DFT results

gaseous NbF4(NEtMe)⁺, doublet, cation of: (ethylmethylamido)tetrafluoroniobium by ωB97X-D3(BJ) (remark: the ion is at best metastable) → most positive spin population of an individual fluorine atom from Hirshfeld analysis 0.03, Hirshfeld spin population on the NEtMe ligand 0.95